rutile SnO2, carbon incorporated on the oxygen sublattice, defect charge -1, spin moment 1 μB, 1×10²⁰ defects per cm³, phonon-electron scattering not included by PBEsol (partly with r2SCAN force constants) + T-matrix and Boltzmann transport (remark: the same calculation in r2SCAN missed its lab check on dopants that give free carriers; the defect's scattering is probably a little low; leaves out scattering by the defect's spin or reorientation) => mean phonon-defect scattering rate (1.5 THz) 0.36 ns⁻¹, mean phonon-defect scattering rate (2 THz) 1.3 ns⁻¹, mean phonon-defect scattering rate (3 THz) 26 ns⁻¹, mean phonon-defect scattering rate (4 THz) 25 ns⁻¹, mean phonon-defect scattering rate (6 THz) 43 ns⁻¹, mean phonon-defect scattering rate (8 THz) 42 ns⁻¹